First-principles data

Compound & Symmetry & Theory & Remark & Result & observed \\
\hline
LuOBr & P4/nmm & r²SCAN+rVV10 & - & enthalpy of formation -3.18 eV/atom & - \\
Mn4FePt5 & Pmmm & r2SCAN & - & V/N 14.6 Å^3/atom & - \\
Mg$_2$Mn$_2$AsCl$_5$ & P-3m1 & r²SCAN+U+rVV10 & - & magnetic moment per atom 0.00 μB/atom & - \\
KVO$_3$ & P2$_1$ & r²SCAN+rVV10 & - & magnetic moment per atom 0.00 μB/atom & - \\
Ac$_2$ZrS$_5$ & Pbam & r2SCAN & - & V/N 24.5 Å^3/atom & - \\
Fe$_2$O$_3$ & P-1 & r²SCAN+U & - & enthalpy of formation -1.63 eV/atom & Fe2O3 (haematite, R-3c): formation enthalpy -824.2 kJ/mol (298.15 K) \\
Cd$_2$SiO$_4$ & Fddd & PBE & - & calculated E$_g$ (direct) 1.61 eV & - \\
ThTi2O6 & C2/m & DD-r²SCANH with spin-orbit coupling & - & calculated VBM–CBM gap 5.23 eV & - \\
Fe2Te & Cmcm & r²SCAN+rVV10 & - & enthalpy of formation 0.01 eV/atom & - \\
Re$_4$CoOsIr$_2$ & Amm2 & r2SCAN & - & incompressibility 374 GPa & - \\
K$_2$BaCrCl$_6$ & P-1 & r²SCAN+rVV10 & - & largest atomic magnetic moment 3.39 μB; magnetization 0.00 T; FM stabilisation energy against the most favourable competing order -5.6 meV per magnetic atom & - \\
BaAg$_2$SiS$_4$ & I-42m & r2SCAN & - & V/N 23.1 Å^3/atom & - \\
Ca3LaCu & Cmcm & r2SCAN & - & mass density 2.96 g/cm³; energy relative to competing phases 18 meV per atom; energy of cohesion 2.86 eV/atom; density of states at the Fermi level 1.00 per eV per atom & - \\
elpasolite K$_2$NaCuF$_6$ & - & r2SCAN & - & maximum spin polarization of the current over all directions 0.0 %; maximum altermagnetic spin splitting 0.00 eV; avg. altermagnetic splitting ΔE$_{avg}$ 0.000 eV & - \\
KLaHf$_2$S$_6$ & C2/m & PBEsol & - & enthalpy of formation -1.71 eV/atom & - \\
Co$_9$Se$_8$ & P1 & r2SCAN & - & calculated VBM–CBM gap 0.00 eV & - \\
Ag$_2$Ga$_3$Cl$_{13}$ & Cm & r²SCAN+rVV10 & - & magnetic moment per atom 0.00 μB/atom & - \\
Cs$_2$Be$_2$PtSe$_4$ & Cmc2$_1$ & r²SCAN with spin-orbit coupling & - & bandgap computed using r2SCAN with SOC 1.66 eV & - \\
defect chalcopyrite MgGa$_2$Se$_4$ & - & HSEsol & - & magnetic moment per atom 0.00 μB/atom & - \\
Ca$_2$AgCdO$_4$ & C2/m & PBE0 & - & enthalpy of formation -1.74 eV/atom & - \\
Ti3B2S2 & P-6m2 & PBE & - & magnetic moment per atom 0.00 μB/atom & - \\
KNbS$_2$ & P6$_3$/mmc & PBE & - & mass density 4.01 g/cm³; energy relative to competing phases 6 meV per atom; energy of cohesion 4.70 eV/atom & - \\
LuRu3Ge2 & P6/mmm & r2SCAN & - & largest atomic magnetic moment 0.38 μB; magnetization 0.12 T; magnitude of the spin polarization at the Fermi level 26 %; FM stabilisation energy against the most favourable competing order 4 meV per magnetic atom & - \\
Y4Te3Se3 & R3m & r²SCAN+D4 & - & V/N 31.4 Å^3/atom & - \\
Li4TiO4 & P-43m & HSE06 & - & magnetic moment per atom 0.00 μB/atom & - \\
LuRh$_3$C & Pm-3m & r2SCAN & - & modulus of rigidity 90.5 GPa; Young's modulus 239 GPa & - \\
RbFeO2 & P41212 & r2SCAN & - & magnetic moment per atom 0.00 μB/atom & - \\
Gd$_3$NiGe$_2$ & Pnma & r2SCAN & the magnetic order is undecided & largest atomic magnetic moment 7.15 μB; magnetization 1.88 T; magnitude of the spin polarization at the Fermi level 63 % & - \\
Mn$_3$IrSi & P2$_1$3 & PBE & - & incompressibility 140 GPa & - \\
LiMg$_4$B$_3$N$_6$ & Im-3m & PBE & - & enthalpy of formation -0.74 eV/atom & - \\
Tl2SeO3 & Cm & r2SCAN & - & calculated VBM–CBM gap 3.27 eV & - \\
Be$_2$PN$_3$ & Cmc2$_1$ & r2SCAN & - & mass density 3.23 g/cm³; energy relative to competing phases -164 meV per atom; energy of cohesion 5.39 eV/atom & - \\